Calculated properties

DFT-r2SCAN predicts that ZnO [P63mc, no. 186] (hexagonal wurtzite, one-dimensional strain perpendicular to (0001), lateral cell dimensions kept constant) has an interatomic distance of the most elongated Zn-O neighbor pair at 0% strain in tension of 1.982 angstrom, an interatomic distance of the most elongated Zn-O neighbor pair at 1.2% strain in tension of 1.989 angstrom, an interatomic distance of the most elongated Zn-O neighbor pair at 3% strain in tension of 2.005 angstrom, an interatomic distance of the most elongated Zn-O neighbor pair at 6% strain in tension of 2.036 angstrom, an interatomic distance of the most elongated Zn-O neighbor pair at 9% strain in tension of 2.075 angstrom and an interatomic distance of the most elongated Zn-O neighbor pair at 12% strain in tension of 2.150 angstrom.